First-principles data

m-hafnium(IV) oxide, titanium on the hafnium site next to a nitrogen interstitial, charge +2, spin 1/2, about C1 symmetry, nucleus: Hf with 7 O at 2.03 to 2.43 Å, 3.23 Å from the atom with the most spin; PBEsol on HSE06 geometries (remark: the isotropic part lacks core polarization); A_iso(¹⁷⁷Hf) 17.4 MHz; axial part (A∥ − A_iso)/2 of the ¹⁷⁷Hf hyperfine tensor 1.64 MHz
hafnium zirconate [Pc], fluorine on the oxygen site next to nitrogen on the oxygen site, polar orthorhombic phase, Hf and Zr in alternate (001) planes, charge -1, spin 1/2, on the O site with 1 Hf and 2 Zr at a mean 2.11 Å and the O site with 2 Hf and 2 Zr at a mean 2.19 Å, about C1 symmetry, nucleus: Hf with 7 O at 2.06 to 2.23 Å, 3.38 Å from the atom with the most spin; PBEsol on HSE06 geometries (remark: hardly checked against measurements for such a metal; the isotropic part lacks core polarization); A_iso(¹⁷⁷Hf) 23.3 MHz; axial part (A∥ − A_iso)/2 of the ¹⁷⁷Hf hyperfine tensor -1.00 MHz
wurtzite aluminium nitride, hafnium on the aluminum site next to a missing aluminum atom, charge +1, spin 3/2, about Cs symmetry, nucleus: Hf with 4 N at 1.96 to 2.07 Å, part of the defect, 4.47 Å from the atom with the most spin; PBEsol on HSE06 geometries (remark: the ground state is unsure; the isotropic part lacks core polarization); A_iso(¹⁷⁷Hf) -2.97 MHz; axial part (A∥ − A_iso)/2 of the ¹⁷⁷Hf hyperfine tensor 0.70 MHz
beta-trisilicon tetranitride, carbon on the silicon site next to hafnium on the silicon site, charge +1, spin 1/2, about C1 symmetry, nucleus: Hf with 5 N at 1.99 to 2.78 Å, part of the defect, 3.22 Å from the atom with the most spin; r²SCAN on HSE06 geometries (remark: the isotropic part lacks core polarization); A_iso(¹⁷⁷Hf) -6.53 MHz; axial part (A∥ − A_iso)/2 of the ¹⁷⁷Hf hyperfine tensor -0.38 MHz
hafnium(IV) silicate [I4_1/amd], boron on the silicon site next to a hydrogen interstitial, charge -1, spin 1/2, about C1 symmetry, nucleus: Hf with 8 O at 2.10 to 2.35 Å, 3.41 Å from the atom with the most spin; DD-PBE0 on HSE06 geometries (remark: this charge is never the stable one; the isotropic part lacks core polarization); A_iso(¹⁷⁷Hf) 28.1 MHz; axial part (A∥ − A_iso)/2 of the ¹⁷⁷Hf hyperfine tensor 1.27 MHz
cubic yttrium sesquioxide [Ia-3], germanium on the yttrium site next to hafnium on the yttrium site, charge -1, spin 1/2, on the Y site with 6 O at a mean 2.28 Å and the Y site with 6 O at a mean 2.28 Å, about C1 symmetry, nucleus: Hf with 6 O at 1.97 to 2.22 Å, part of the defect, 3.86 Å from the atom with the most spin; r²SCAN on HSE06 geometries (remark: the isotropic part lacks core polarization); A_iso(¹⁷⁷Hf) -0.71 MHz; axial part (A∥ − A_iso)/2 of the ¹⁷⁷Hf hyperfine tensor 0.07 MHz
m-zirconium(IV) oxide, hafnium on the zirconium site next to tantalum on the zirconium site, charge 0, spin 1/2, about C1 symmetry, nucleus: Hf with 7 O at 2.05 to 2.26 Å, part of the defect, 3.45 Å from the atom with the most spin; r²SCAN on HSE06 geometries (remark: hardly checked against measurements for such a metal; the isotropic part lacks core polarization); A_iso(¹⁷⁷Hf) 0.55 MHz; axial part (A∥ − A_iso)/2 of the ¹⁷⁷Hf hyperfine tensor -0.08 MHz